According to mTASK, a sheet of ZrS2I2 has a conduction band minimum below the vacuum level of 4.10 eV. According to HSE06, a neutral cadmium monovacancy (site 4 of 4) in Cd4ZnSSe4 in R3m (30-atom cell, from the pure elements) (remark: doubtful: it includes the strain energy of another functional's geometry) has an energy of formation of 4.69 eV. At the HSE12s level, a neutral selenium monovacancy in NiSe2V2O10 in P-1 (30-atom cell) shows a theoretical largest energy gap near the Fermi level of 1.432 eV, a theoretical E_LUMO − E_HOMO of 1.432 eV, a total spin magnetic moment of the cell of 2 μ_B and a maximum local spin moment of 1.632 μ_B. At the r2SCAN level, the (010) surface of TiCo in Pnma (12.2 Å film) shows a workfunction of 4.46 eV. At the r2SCAN level, the (10-10) surface of Ca2RhIn3 in P6_3/mmc (10.2 Å film) shows a surface formation energy of 0.77 J/m^2. At the r2SCAN+SOC level, the (001) surface of SrCa2Ir in Cmcm (18.4 Å film) shows a workfunction of 2.77 eV. According to HSE06, the (100) surface of MgCu2SiSe4 in I-42m (14.2 Å film) has a theoretical energy band gap of 1.78 eV. At the r2SCAN level, germanium replacing niobium in Nb3Ir in Pm-3n (1 in 24) shows a density of states N(E) averaged over approximately E_F ± 0.4 eV of 0.661 states/eV per atom. At the PBEsol level, LaAg2Sn in P63/mmc shows a density of states N(E) averaged over approximately E_F ± 0.2 eV of 0.728 states/eV per atom, a G_VRH of 19.66 GPa, an E_VRH of 54.47 GPa, an elastic tensor component C11 of 111.8 GPa, an elastic tensor component C12 of 81.34 GPa and an elastic tensor component C13 of 57.23 GPa. According to r2SCAN, K4Y2Sb2Se7I in Cm (far pair) has an a-axis lattice constant of 15.01 angstrom, a unit cell dimension b of 17.08 angstrom, a unit-cell edge length c of 9.290 angstrom and a minimum I–I separation of 6.191 angstrom. At the r2SCAN+D3(BJ)-ATM level, the (10-10) surface of Mg2HfPt3 in P-3m1 (7.9 Å film) shows a surface formation energy of 1.84 J/m^2. At the r2SCAN+rVV10 level, a neutral Mo vacancy (next to 3 S and 3 Se) in MoVS3Se in P3m1 (36-atom cell) shows a density of states N(E) averaged over approximately E_F ± 0.4 eV of 0.321 states/eV per atom, a spin polarization around the Fermi energy of -21.95 %, a total spin magnetic moment of the cell of 6.009 μ_B and a maximum local spin moment of 0.963 μ_B.